First-principles data

MACE-MPA-0 (machine-learned potential) run on ordered Sc4Se1.5S1.5 in C2/m finished: atomic volume = 20.7 A^3/atom
HISS run on HCoO2 in R-3m finished: theoretical E_gap = 5.17 eV
DFT-PBEsol run on BaMnCoP2, film with its surfaces parallel to the (100) planes, approx. thickness 8 Å, Cu instead of the outermost Mn finished: theoretical E_gap = 0.00 eV
DFT-HSE06 run on ordered Ta0.5Nb0.5W2Mo5 in P4/mmm finished: mean density of states in a window of roughly ±0.4 eV centred on EF = 0.372 states/eV per atom, enthalpy of mixing ΔH_mix from the I4/mmm end members NbW2Mo5 and TaW2Mo5 = -0.146 meV per atom
HSE06+D3(BJ) run on 2H-molybdenum disulphide in P63/mmc, copper-for-molybdenum substitution, with 12.5% copper (remark: doubtful: the moment doesn't fit the electron count, so bands are partly filled on this k-mesh) finished: theoretical energy separation between the highest filled and lowest empty states = 0.000 eV, net spin magnetic moment per cell = 2.5 Bohr magnetons, highest spin moment of any atom = 0.326 Bohr magnetons
vdW-DF-cx run on Y3Ru2Al9 in Immm finished: mean density of states in a window of roughly ±0.4 eV centred on EF = 0.414 states/eV per atom
SOGGA11 run on LiRaAgAs2 in I-4m2, antimony-for-arsenic substitution, on 1 of 10 sublattice sites finished: substitution energy E_sub = 0.19 eV
PET-OMat-S (machine-learned potential) run on Sr2Pd4Zn3Al in P-4m2, neutral missing zinc atom (5-fold site), 30-atom cell, chemical potentials of the pure elements finished: formation energy = 1.22 eV
DFT-HSE06 run on Ac2S2Te(10-11) surface in P-3m1, t_film = 11.1 Å finished: theoretical smallest direct gap = 1.661 eV
MS-B86bl run on titanium aluminide in P3m1 finished: mean density of states in a window of roughly ±0.4 eV centred on EF = 0.847 states/eV per atom
DD-RSH-CAM run on BaRhO6I in P312 finished: theoretical width of the largest electronic gap close to EF = 4.830 eV, theoretical energy separation between the highest filled and lowest empty states = 4.830 eV
SevenNet-0 (machine-learned potential) run on Co5Ag3 in Imm2 (remark: without LO-TO splitting) finished: highest Γ-point phonon frequency = 223 1/cm
r2SCAN+D3(BJ) run on K4IrO4 in C2/m, N substituting for O, 1 in 16 finished: theoretical width of the largest electronic gap close to EF = 0.885 eV, theoretical energy separation between the highest filled and lowest empty states = 0.885 eV
DFT-HSE06 run on Sn2SiTe2SeS in Cm finished: average Se nearest-neighbor distance = 2.328 angstrom, average Te nearest-neighbor distance = 2.480 angstrom
r2SCAN+SOC run on Sc2Pd2Ag(100) surface in P4/mbm, t_film = 14.7 Å (remark: doubtful) finished: mean density of states in a window of roughly ±0.2 eV centred on EF = 0.729 states/eV per atom
TASK run on Ti2Si in P63/mmc, (10-10) surface, 15.2 Å film finished: theoretical E_gap = 0.00 eV
SevenNet-l3i5 (machine-learned potential) run on Sr3Ga2O6 in I4/mmm finished: K0 = 109 GPa
optB88-vdW run on Au6In2BiSb3 in Pm (remark: doubtful: it includes the strain energy of another functional's geometry) finished: enthalpy of mixing ΔH_mix from the Cmcm end members Au3InBi2 and Au3InSb2 = -0.633 meV per atom
HLE16 run on Ag6AsPO8 in R3 finished: direction-averaged hole mass mh (harmonic mean) = 2.042 m₀, median energy of optical transitions = 9.759 eV
HISS+SOC run on InGaWO6(100) surface in P-421m, t_film = 7.0 Å (remark: doubtful: the cells may differ in a second way, such as a distortion that only some of them made, so their differences needn't come from the stated change) finished: conduction band minimum below the vacuum level = 4.76 eV
PET-OMat-S (machine-learned potential) run on Mn5Fe2 in C2/c finished: lowest ω_opt(Γ) (< 0 if imaginary) = 137.1 1/cm
DFT (LDA) run on GaAlS3 in R3c finished: elastic stiffness coefficient c33 = 180.6 GPa, elastic stiffness coefficient c44 = 38.95 GPa, frequency of the highest optical mode at Γ in the computed cell = 402.2 1/cm, Poisson's ratio (Voigt–Reuss–Hill average) = 0.301, speed of sound (longitudinal, polycrystalline) = 6.691 km/s, polycrystalline shear wave velocity = 3.570 km/s
r2SCAN+SOC run on ordered InP0.25Sb0.75 in R3m, neutral missing antimony atom (site 2 of 3), 32 atoms/cell finished: mean density of states in a window of roughly ±0.4 eV centred on EF = 0.132 states/eV per atom
vdW-DF2 run on ZrTi6Ge4(0001) surface in R-3m, t_film = 7.0 Å finished: theoretical E_gap = 0.00 eV
DFT (LDA) run on ordered Ti2CS0.5Se0.5 in P-6m2, chlorine-for-sulfur substitution, on 1 of 4 sublattice sites (remark: doubtful: it includes the strain energy of another functional's geometry) finished: substitution energy E_sub = 0.97 eV
PET-MAD-S 1.6 (machine-learned potential) run on BaLaAl2Ge2 in P-3m1, neutral Al vacancy, 54-atom cell, from the pure elements finished: formation energy = 0.70 eV
PBE0 run on KZn4P3 in R-3m finished: theoretical width of the largest electronic gap close to EF = 1.889 eV, theoretical energy separation between the highest filled and lowest empty states = 1.889 eV
M06-2X run on Sc2C3N6 in C2/m, neutral missing carbon atom (site 1 of 2), 33 atoms/cell finished: theoretical width of the largest electronic gap close to EF = 3.035 eV, theoretical energy separation between the highest filled and lowest empty states = 2.192 eV
DFT-HSE06 run on YbMn2Ge2(100) surface in I4/mmm, t_film = 3.9 Å (remark: doubtful) finished: electron work function = 4.03 eV
DFT-HSE06 run on RbCuTe3 in C2/c, zinc-for-copper substitution, on 1 of 6 sublattice sites (remark: doubtful) finished: mean density of states in a window of roughly ±0.4 eV centred on EF = 0.268 states/eV per atom
DFT-PBEsol run on NaLiRaSnSe4 in I-4 finished: electron band mass = 0.25 m₀
DFT-PBEsol run on Pt3Au in Pmmm, neutral gold on the platinum site (next to 2 Au and 10 Pt), 32-atom host supercell, Pt-rich regime finished: formation energy = -0.11 eV